GaAs (space group F-43m), interstitial Be at the Ga core of the 90° Shockley partial, Burgers vector 1/6⟨112⟩, line along ⟨110⟩, glide plane (111), core structure: glide set, with the double-period reconstruction, one defect per 16.0 Å of line by r²SCAN => Be nearest-neighbour distance at the dislocation core (q = +2) 2.19 Å, q_Löwdin(Be) at the dislocation core, defect charge q = +2 1.43 e, separation between the most favourable binding site and the centre of the dislocation core in charge state +2 1.3 Å, Voronoi excess volume, before segregation, of its most favourable core site at charge +2 -0.1 %
amorphous mixed oxide of indium, gallium and zinc in the atomic proportions 3:2:1, O atom (bonded to 1 In, 1 Ga and 1 Zn; 3.19 Å from the defect) at an O vacancy (charge 0; the missing O was bonded to 4 In; nearest metals In at 1.7 Å, In at 2.1 Å, In at 2.1 Å, In at 2.3 Å and Ga at 3.3 Å) by r²SCAN (remark: not checked against measurements; a learned potential made the glass; with the core hole its sign may differ) => O 1s binding energy shift in the initial-state approximation, relative to the O mean in the pristine film 0.60 eV, O 1s binding energy shift in the initial-state approximation, relative to the same atom without the defect 0.25 eV
adsorbed Mg monomer at a type-B step (triangular microfacet) on Ti(0001) by transition-state theory on r2SCAN+rVV10 with PBEsol's prefactor (remark: this method missed its lab check on barriers; the prefactor is assumed, and may be tenfold off) => per-path rate constant for interlayer exchange down the step at 25 °C 7800 s⁻¹, per-path rate constant for interlayer exchange down the step at 100 °C 410000 s⁻¹, per-path rate constant for interlayer exchange down the step at 250 °C 3.7e+07 s⁻¹, per-path rate constant for interlayer exchange down the step at 400 °C 4.5e+08 s⁻¹
subsurface interstitial F under the stepped Ir(211) surface, 1.4 F atoms/nm², most stable site up to 2.15 Å deep by r2SCAN+rVV10 on rescaled rev-vdW-DF2 geometries (remark: the same calculation in rev-vdW-DF2 missed its lab check on pure metals; a host atom moved far off its site; metastable, as a structure with a displaced host atom lies lower) => E_abs of F (gas ref. HF − 0.5 H2, exothermic negative) 4.62 eV, energy difference ΔE with respect to F at the surface adsorption site 5.21 eV
Be/Sn co-substituted GaN in the layered hexagonal phase, kept flat, with cation-site fractions of 25% and 25%, respectively, fully relaxed Ga24Be12Sn12N48 supercell, one special quasi-random structure by r2SCAN+rVV10 (remark: not checked against measurements) => a lattice parameter 3.269 Å, c-axis lattice constant 4.893 Å
α-cristobalite SiO2(101) with 4.9 single silanols per nm², reaction O-W(NtBu)2(NMe2)* + NH3 → O-W(NtBu)(NH2)(NHtBu)(NMe2)* (addition across a double bond; following O-H* + W(NtBu)2(NMe2)2 → O-W(NtBu)2(NMe2)* + HNMe2; the grafted W is bonded to one O of the surface), 1.63 nm² cell by transition-state theory on RPBE//r2SCAN+rVV10 (remark: not checked against measurements) => log10 of the pseudo-first-order rate constant (s⁻¹) for reaction of a free site with the gas at 1 Torr and 100 °C -17.4, log10 of the pseudo-first-order rate constant (s⁻¹) for reaction of a free site with the gas at 1 Torr and 200 °C -13.3, log10 of the pseudo-first-order rate constant (s⁻¹) for reaction of a free site with the gas at 1 Torr and 300 °C -10.6, log10 of the pseudo-first-order rate constant (s⁻¹) for reaction of a free site with the gas at 1 Torr and 400 °C -8.7
CH3O(a) → HCHO(a) + H(a) on the Rh(100) facet by harmonic transition-state theory on r2SCAN+rVV10//rev-vdW-DF2 (remark: the same calculation in rev-vdW-DF2 missed its lab check on barriers) => log10(kf/s⁻¹) at 200 °C 8.9, log10(kf/s⁻¹) at 300 °C 9.5, log10(kf/s⁻¹) at 400 °C 10.0, log10 of the reverse reaction rate per site in s⁻¹ at unit coverages and 300 °C 4.3
free-standing rutile (P42/mnm) TiO2(110) slab with 6 cation layers, bare 2×1 supercell of 38 Å² with 2 Nd substituting for Ti and 1 O vacancy, dopants in cation layer 2 from the surface by LDA on r2SCAN+rVV10 geometries (remark: not checked against measurements) => solution energy (taking up hexagonal Nd2O3 and giving off rutile TiO2) 0.518 eV per Nd, doping-induced shift of the dopant-side vacuum level relative to the far-side vacuum level 0.22 eV
vitreous TiO2, reaction Ti-O + CH3OH → Ti-OCH3 + H-O of one molecule with one Ti-O bond, min. found across such bonds by r2SCAN on r2SCAN+rVV10 geometries (remark: barely checked against measurements; a learned potential made the glass; probably about 0.2 eV too low, to judge by coupled cluster on molecules; the search is unsure in glasses with a metal; the molecule may have easier ways to react; the attacked bond doesn't fully break) => reaction barrier measured from the free molecule and the empty glass 0.59 eV
a single Mo adatom on graphene under 1.5% of biaxial tension by transition-state theory on PBEsol (remark: the same calculation in r2SCAN+rVV10 missed its lab check on barriers; assumes that the spin changes freely along the path; functionals disagree on its spin; the prefactor is assumed, and may be tenfold off) => adatom hop rate per path along the easy diffusion direction at 25 °C 6600 s⁻¹, adatom hop rate per path along the easy diffusion direction at 100 °C 520000 s⁻¹, adatom hop rate per path along the easy diffusion direction at 250 °C 8.4e+07 s⁻¹, adatom hop rate per path along the easy diffusion direction at 400 °C 1.5e+09 s⁻¹
gaseous GaF3(SMe2), name: (dimethyl sulfide)trifluorogallium by binary-encounter-Bethe (BEB) theory on G0W0 levels//ωB97X-D3(BJ) (remark: not checked against measurements) => position of the maximum in the electron ionisation cross-section 92 eV
initially bare amorphous HfO2, then modified (O replaced by 2 F: 7.5 per nm²), recoil ejection of HfF5 from the surface, kick along the outward normal to the group HfF5 as a whole with ligands that it shared with its neighbours, which has 2 Hf-F and 4 F-Hf bonds to the surface and whose Hf lies 1.82 Å below the highest atom, 1.19 nm² cell at 0 K, one trajectory after a recoil of 16.5 eV by r2SCAN molecular dynamics (remark: may be off, as the trajectory didn't conserve energy well; a learned potential made the glass) => force on the HfF5 group directed back towards the surface at 15.78 fs 6.23 eV/Å, force on the HfF5 group directed back towards the surface at 31.91 fs 5.70 eV/Å, force on the HfF5 group directed back towards the surface at 50.57 fs 3.42 eV/Å, force on the HfF5 group directed back towards the surface at 73.06 fs 2.47 eV/Å, force on the HfF5 group directed back towards the surface at 95.57 fs 1.80 eV/Å, force on the HfF5 group directed back towards the surface at 118.37 fs 1.08 eV/Å